First-principles data

With a mean-field microkinetic model on rev-vdW-DF2 (worse than guessing on published processes), we obtain for Co(CO)3(NO)/SiH2I2 thermal ALD of CoSi2 (Co(CO)3(NO) dosed first) on Si-terminated CoSi2(111) (doses: 10 Pa for 2 s then 100 Pa for 10 s, with 5 s purges) (remark: this model missed its lab check; the model has no sink for the precursor's carbon, so any that stays limits growth; saturation is unsure, as dense layers rebuild the surface; no growth of CoSi2, with solid Si3N4 favoured; that may be false, as this functional puts deposition too far uphill; not yet steady) a net Co growth per cycle (300 °C) of 0.024 atoms/nm², a net Si growth per cycle (300 °C) of 0.048 atoms/nm², a net Co growth per cycle (400 °C) of 0.018 atoms/nm² and a net Si growth per cycle (400 °C) of 0.037 atoms/nm².